* LaZrCo2SiGe (P2/c, monoclinic), 2 + 2 superlattice: r²SCAN energy of formation -0.65 eV/atom
* NaLiSc2S4 (P3m1, trigonal), 1 + 1 superlattice: r²SCAN energy of formation -2.01 eV/atom
* Ti2Si (P4/nmm, tetragonal): AM05 (remark: doubtful: it includes the strain energy of another functional's geometry) energy of formation -0.70 eV/atom
* Cs2Cd2SbBi (P4mm, tetragonal): LAK (remark: doubtful: it includes the strain energy of another functional's geometry) energy of formation -0.45 eV/atom
* Fe3CuBi2Sb2Te4 (P1, triclinic), 2 + 2 superlattice: SevenNet-0 (machine-learned potential) (remark: not the ground state; doubtful: it relaxed to a cell whose proportions differ from the given one's by over 8%) energy of formation 0.15 eV/atom
* CaFeRuNi3 (P6/mmm, hexagonal), 1 + 1 superlattice: r²SCAN energy of formation 0.01 eV/atom
* HfTaMn2 (P4/mmm, tetragonal): PBEsol energy of formation -0.24 eV/atom
* Ir2SnGe (Pmma, orthorhombic), 1 + 1 superlattice: MS2 (remark: doubtful: it includes the strain energy of another functional's geometry) energy of formation -0.18 eV/atom
* Ir4In3Pb3 (P2/c, monoclinic), 2 + 2 superlattice: PET-OMAD-S (machine-learned potential) energy of formation 0.11 eV/atom
* Zr4RhCu (Cmmm, orthorhombic): mBEEF (remark: doubtful: it includes the strain energy of another functional's geometry) energy of formation -0.41 eV/atom
* PbZnSbF (P4/nmm, tetragonal): HSE06 (remark: doubtful: it includes the strain energy of another functional's geometry) energy of formation -0.89 eV/atom
* Ba2SrMgS4 (P2/m, monoclinic): r²SCAN energy of formation -2.12 eV/atom
* LaFePdSb2 (P4/nmm, tetragonal): LAK (remark: doubtful: it includes the strain energy of another functional's geometry) energy of formation -0.38 eV/atom
* TaMoIr4Co2 (Pm), 1 + 1 superlattice: r²SCAN energy of formation -0.34 eV/atom
* HfZrFeNi (Amm2, orthorhombic): r²SCAN energy of formation -0.16 eV/atom
* GeSiC (I-4m2, tetragonal): vdW-DF2 energy of formation 0.41 eV/atom